Calculated properties

hexagonal Bi1 In2 O6 Sc1 (P-6m2) by SevenNet-l3i5 (machine-learned potential) → lowest optical phonon at the zone centre (negative if imaginary) -77.31 cm⁻¹
orthorhombic Al1 Co2 Cu2 Ir1 (Imm2) by PET-OMat-S (machine-learned potential) → lowest optical phonon at the zone centre (negative if imaginary) -117.2 cm⁻¹